Calculated properties

crystal	functional	result
monolayer PtSe2 on Nb2CS2	r2SCAN+rVV10	unrelaxed work of separation 0.306 J/m²; spacing 3.26 Å; work function of the contact 5.75 eV; change of vacuum level on adding the sheet -0.285 eV
ErMg(110) (Pm3̄m)/YAlO₃(001) (Pnma) stack	r2SCAN+rVV10	shortest distance across 2.14 Å; interface dipole 0.933 eV
R-3m PtCoO2(0001) on P-3m1 Sb2Te(0001)	r2SCAN+rVV10	work of separation 3.40 J/m²; shortest distance across 2.49 Å; contact potential 0.887 eV
CsPbCl₃(110) (Pm3̄m)/CuInSe₂(110) (I4̄2d) interface	r2SCAN+rVV10 with HSE06 band edges	valence offset (film less substrate) -0.784 eV; conduction offset (film less substrate) 0.0269 eV